DFT results

We ran DFT (r2SCAN) on Ba substituting for Sr (14-fold site) in Sr3Pd [Cmcm] (1 in 18) and found that its density of states within about 0.4 eV of the Fermi level is 0.695 states/eV per atom.

We ran r2SCAN+SOC on a neutral H(i) center in V5GaB2 [I4/mcm] (32-atom host supercell) and found that its density of states within about 0.4 eV of the Fermi level is 0.523 states/eV per atom.

We ran DFT (r2SCAN) on a neutral Si(Rh) center (12-fold site) in Ce4Rh12Si [Im-3m] (34-atom host supercell) and found that its density of states within about 0.4 eV of the Fermi level is 0.830 states/eV per atom.

We ran DFT-PBEsol on VZn2Ga [P4/mmm] and found that its density of states within about 0.4 eV of the Fermi level is 0.407 states/eV per atom, its shear modulus (Hill average) is 85.76 GPa, its Young's modulus (Hill average) is 212.9 GPa, its elastic constant C11 is 238.0 GPa, its elastic constant C12 is 92.94 GPa and its elastic constant C13 is 84.41 GPa.

We ran DFT-PBEsol on CaSc2In9 [P4/mmm] and found that its density of states within about 0.4 eV of the Fermi level is 0.468 states/eV per atom.

When a La(Sc) center (next to 8 Mg and 6 Sc) in CaMg5Sc4 [P4/mmm] (sublattice concentration 1/16) is calculated with HSE12s, the density of states within about 0.4 eV of the Fermi level is 0.780 states/eV per atom.

We ran WC on a neutral V(Al) center in Ni2AlO4 [I41/amd] (28-atom host supercell) and found that its density of states within about 0.4 eV of the Fermi level is 0.420 states/eV per atom, its spin polarisation near the Fermi level is 86.78 %, its net spin moment of the cell is 8.986 μB and its largest spin moment on one atom is 0.895 μB.

We ran r2SCAN+SOC on Pb substituting for Bi in Sr5Bi3 [P63/mcm] (1 in 12) and found that its density of states within about 0.4 eV of the Fermi level is 0.278 states/eV per atom.

When a Bi(Ti) center (site 3 of 3) in Hf2ZrTi3N6 [Cm] (11.1% Bi doping) is calculated with DFT-PBEsol, the density of states within about 0.4 eV of the Fermi level is 0.361 states/eV per atom.

When a Cr(Mn) center in WMn2 [Fd-3m] (sublattice concentration 1/16) is calculated with DFT (r2SCAN), the density of states within about 0.4 eV of the Fermi level is 1.203 states/eV per atom.

When an O(N) center in CoNi2AuN [P2/m] (sublattice concentration 1/6) is calculated with DFT (r2SCAN), the density of states within about 0.4 eV of the Fermi level is 0.696 states/eV per atom, the spin polarisation near the Fermi level is -54.78 %, the net spin moment of the cell is 13.9 μB and the largest spin moment on one atom is 1.843 μB.

When Hf2CSb [R-3m] is calculated with BEEF-vdW, the density of states within about 0.4 eV of the Fermi level is 0.548 states/eV per atom.

We ran DFT-PBEsol on a neutral H(i) center in Sr2Au6AgZn [C2/m] (30-atom host supercell) and found that its density of states within about 0.4 eV of the Fermi level is 0.338 states/eV per atom.

When Cl substituting for O in VOF2 [P21/c] (1 in 8) is calculated with DFT-PBEsol, the density of states within about 0.4 eV of the Fermi level is 0.270 states/eV per atom, the spin polarisation near the Fermi level is 97.87 %, the net spin moment of the cell is 9 μB and the largest spin moment on one atom is 1.307 μB.

When LaPtCu4 [P-6m2] is calculated with hybrid DFT (HSE06), the density of states within about 0.4 eV of the Fermi level is 0.377 states/eV per atom.

We ran DFT-PBEsol on a neutral V(Ba) center in Ba3Nb4O12 [Im-3m] (38-atom host supercell) (remark: doubtful: the k-mesh, or the interpolation on it, may be too coarse) and found that its density of states within about 0.4 eV of the Fermi level is 0.149 states/eV per atom.

When Ga substituting for Co (10-fold site) in NiCo2Ge2 [Pmma] (1 in 12) is calculated with DFT (r2SCAN), the density of states within about 0.4 eV of the Fermi level is 0.605 states/eV per atom.

We ran hybrid DFT (HSE06) on Ni3GaC [R-3m] and found that its density of states within about 0.4 eV of the Fermi level is 0.307 states/eV per atom.

We ran GFN1-xTB (tight binding) on an In(Ge) center (site 1 of 6) in SnGe15 [P-42m] (6.67% In doping) and found that its density of states within about 0.4 eV of the Fermi level is 0.183 states/eV per atom.

When RuPt2Ni2Al5 [P4mm] is calculated with v2-sregTM, the density of states within about 0.4 eV of the Fermi level is 0.388 states/eV per atom.

We ran DFT-PBEsol on a neutral Sb vacancy (site 2 of 3) in In7As2Sb5 [C2/m] (42-atom cell) and found that its density of states within about 0.4 eV of the Fermi level is 0.512 states/eV per atom.

When a neutral Ga interstitial in YGa6 [P4/nbm] (28-atom cell) is calculated with DFT (LDA), the density of states within about 0.4 eV of the Fermi level is 0.255 states/eV per atom.

We ran vdW-DF-C09 on Zr2Se3Te [C2/m] and found that its density of states within about 0.4 eV of the Fermi level is 0.196 states/eV per atom.

We ran DFT (r2SCAN) on Ni substituting for Pt (next to 4 Mo and 8 Pt) in MoPt3 [Pmmm] (8.33% Ni) and found that its density of states within about 0.4 eV of the Fermi level is 0.768 states/eV per atom.

When RuNi [P3m1] is calculated with r2SCAN-L, the density of states within about 0.4 eV of the Fermi level is 1.371 states/eV per atom.

When TiNi9Si2 [P4/mmm] is calculated with DFT (r2SCAN), the density of states within about 0.4 eV of the Fermi level is 0.588 states/eV per atom.

We ran rVV10 on a Fe(Ta) center in Hf2TaS4Se2 [P3m1] (sublattice concentration 1/4) and found that its density of states within about 0.4 eV of the Fermi level is 0.238 states/eV per atom.

When a Ta(Nb) center (15-fold site) in Nb5AlSn2 [C2/c] (sublattice concentration 1/20) is calculated with hybrid DFT (HSE06) (remark: doubtful: the cells may differ in a second way, such as a distortion that only some of them made, so their differences needn't come from the stated change), the density of states within about 0.4 eV of the Fermi level is 0.432 states/eV per atom.

When a neutral Ni vacancy (site 1 of 2) in TaNi6Zn [P-6m2] (24-atom cell) is calculated with DFT (r2SCAN) (remark: doubtful: the average over energy may be far from the value at the Fermi level itself, and can even change the other way), the density of states within about 0.4 eV of the Fermi level is 0.750 states/eV per atom.

We ran LAK on a neutral V(Sn) center (4-fold site) in Au2Sn3 [P63/mmc] (40-atom host supercell) and found that its density of states within about 0.4 eV of the Fermi level is 0.378 states/eV per atom.

We ran rev-vdW-DF2 on a Cl(S) center in Pt2AgS4 [I41/amd] (sublattice concentration 1/16) and found that its density of states within about 0.4 eV of the Fermi level is 0.322 states/eV per atom.

When a Zn(Rh) center in B2 rhodium aluminide [Pm-3m] (sublattice concentration 1/32) is calculated with DFT-PBEsol, the density of states within about 0.4 eV of the Fermi level is 0.345 states/eV per atom.